GFN1-xTB (tight binding) gives hexagonal close-packed Ru (remark: without LO-TO splitting) a highest-frequency Γ mode without LO–TO splitting of 197 cm⁻¹.

GFN1-xTB (tight binding) gives Si2CN4 (Aea2) (+2% biaxial strain in the (001) plane, other dimensions held) (remark: doubtful) a mh* (harmonic average over directions) of 2.799 mₑ.

PBEsol predicts that Ge3Sn3N8 (Pm) has a cell volume per atom of 14 A^3/atom.

HSE06@PBE gives O5SbTa (Pm) a theoretical minimum direct energy gap of 3.380 eV.

r2SCAN predicts that Au2CrF6Tl (Fm-3m) has a highest spin magnetic moment among all atomic sites of 2.850 Bohr magnetons.

MACE-MPA-0 (machine-learned potential) predicts that Se2Ta3 (Aem2) (remark: without LO-TO splitting) has a highest-frequency Γ mode without LO–TO splitting of 222 cm⁻¹.

PBE predicts that Pb3SeSnTe3 (P4/mmm) has a C44 of 14.56 GPa, a polycrystalline Poisson's ratio ν (Hill average) of 0.248, a polycrystalline longitudinal elastic wave velocity vl of 3.151 km/s, a transverse sound velocity vt of the polycrystalline aggregate of 1.825 km/s and an elastic-constant Debye temperature TD of 187.2 K.

vdW-DF-cx predicts that HfO6SiZr (P3m1) (remark: doubtful: it includes the strain energy of another functional's geometry) has a formation energy from the elements of -3.0 eV atom⁻¹.

HSE06 gives MgS6Se2Zn7 (P3m1) (+1.5% equibiaxial strain in (0001)) a theoretical minimum direct energy gap of 2.754 eV.

PET-OMat-S (machine-learned potential) gives CaMoO6Zr (P312) a cell volume per atom of 14 A^3/atom.

optB88-vdW gives ordered In0.4Ga0.6Sb (Imm2) (ε_[100] = -2.4%, uniaxial) a theoretical bandgap energy of 0.0 eV. Experiment gives unstrained In0.4Ga0.6Sb (alloy, F-43m) a band gap of 0.4 eV (polycrystal, 300 K, electrical and optical).

PBEsol predicts that Co7Fe3 (Amm2) (-1% equibiaxial strain in (001)) has a longest Fe bond length in the first coordination shell of 2.498 Å and a (001) out-of-plane strain of 0.854 %.